Crystal	Space group	System	Method	Result
orthorhombic NbRh	No. 51	(110)-oriented surface, 3.7 Å thin film	HSEsol	E_vac − E_F 3.94 eV
ZrTi2Fe2Cu	I4mm	-	PET-OMat-S (machine-learned potential)	G_H 49.81 GPa; Young's modulus E in the Hill approximation 133.7 GPa; maximum zone-centre phonon frequency ω_max of the modelled cell 281.3 1/cm; alloy formation enthalpy from the P4/mmm parent compounds Zr3Fe2Cu and Ti3Fe2Cu 30.83 meV atom⁻¹; ν_VRH 0.343; longitudinal wave speed c_L in a polycrystal 5.480 km s⁻¹